{"compound": "C5 Ti1 V4", "space_group": "R-3m, no. 166", "method": "LDA", "density of states N(E) averaged over approximately E_F ± 0.2 eV [states/eV per atom]": 0.432}
{"compound": "Fe5Ir", "space_group": "Amm2", "system": "+0.75% shear strain between [100] and [001]", "method": "HSE06", "density of states N(E) averaged over approximately E_F ± 0.2 eV [states/eV per atom]": 0.458, "spin polarization around the Fermi energy [%]": -38.21}
{"compound": "Cu1 Ge1 N1 S1", "space_group": "R3m, no. 160", "method": "HSE06", "density of states N(E) averaged over approximately E_F ± 0.2 eV [states/eV per atom]": 0.030}
{"compound": "Ba2 Hg1 N1 Ru1", "space_group": "P4/mmm, no. 123", "method": "r2SCAN", "density of states N(E) averaged over approximately E_F ± 0.2 eV [states/eV per atom]": 0.508}